Crystal & System & Functional & Remark & Theoretical change in the band gap on doping (between the host-like band edges) [eV] \\
\hline
SnO2 (P42/mnm) heavily doped with W to 1.7×10²¹ cm⁻³ (6.25% substitution of Sn) & periodic array of neutral dopants, at the undoped r2SCAN lattice, no spin-orbit coupling & LAK on r2SCAN geometries & the same calculation in HSE06 missed its lab check; dopant states pin the Fermi level, so the carrier count is an estimate & 0.182 \\
diamond-cubic Si (Fd-3m) with 3.12% of its atoms replaced by Sb (1.5×10²¹ cm⁻³) & periodic array of neutral dopants, at the undoped r2SCAN lattice, no spin-orbit coupling & r²SCAN & the same calculation in HSE06 missed its lab check & -0.033 \\
N-substituted 3C-SiC (F-43m, 1.56% of the Si sublattice, dopant concentration 7.6×10²⁰ cm⁻³) & periodic array of neutral dopants, at the undoped r2SCAN lattice, site symmetry 3m, no spin-orbit coupling & r²SCAN & not checked against measurements; other states lie between the host-like edges & 0.061 \\
Ti-doped ZnO (P63mc, 6.25% of Zn sites substituted, 2.6×10²¹ cm⁻³) & periodic array of neutral dopants, at the undoped r2SCAN lattice, no spin-orbit coupling & LAK on r2SCAN geometries & the same calculation in HSE06 missed its lab check; dopant states pin the Fermi level, so the carrier count is an estimate & 0.048 \\
GaAs (F-43m) with Bi on 3.12% of the As sites (6.9×10²⁰ cm⁻³) & periodic array of neutral dopants, at the undoped r2SCAN lattice, no spin-orbit coupling & r²SCAN & the same calculation in HSE06 missed its lab check & -0.067 \\
heavily germanium-doped In2O3 (Ia-3) with 6.25% indium-site substitution (1.9×10²¹ cm⁻³) & periodic array of neutral dopants, site beside 6 O, at the undoped r2SCAN lattice, site symmetry -3, no spin-orbit coupling & LAK on r2SCAN geometries & the same calculation in HSE06 missed its lab check; another form is close in energy, and other methods may prefer it & -0.146 \\
2H-phase WS2 (P63/mmc) with 6.25% substitution of P for S (dopant density 2.3×10²¹ cm⁻³) & bulk layered crystal, periodic array of neutral dopants, at the undoped r2SCAN+rVV10 lattice, no spin-orbit coupling & TASK on r2SCAN+rVV10 geometries & the same calculation in HSE06 missed its lab check & -0.255 \\